Simulation summary

| formula | symmetry | system | functional | result | expt. |
|---|---|---|---|---|---|
| La₂CH₂ | I4̄m2 | - | PET-OMAD-S (machine-learned potential) | volume per atom 25 Å³ per atom | - |
| rhombohedral LaFeO3 | R-3c | -1.5% biaxial strain in the (0001) plane | DFT-PBE | cell length a 5.538 Å; cell parameter along the c axis 13.64 Å; ρ 6.676 g/cc; mean nearest-neighbor separation 2.076 Å; d_min(La–first shell) 2.378 Å; distance from La to its farthest first-shell neighbor 2.378 Å | unstrained LaFeO3 (orthorhombic perovskite, Pbnm setting, Pnma): density 6.656 g/cm³ (X-ray density) |
| Al₄Ga₄P₃As₅ | Pm | ε_[010] = -0.8%, uniaxial | PET-OMat-S (machine-learned potential) | E_strain 0.538 meV per atom; stress along the uniaxial loading direction (positive for tension) -0.939 GPa | - |
| MnPSe3 | R-3 | +3% shear strain between [11-20] and [1-100] | rev-vdW-DF2 | mean nearest-neighbor separation 2.313 Å; d_min(P–first shell) 2.219 Å; distance from P to its farthest first-shell neighbor 2.237 Å | - |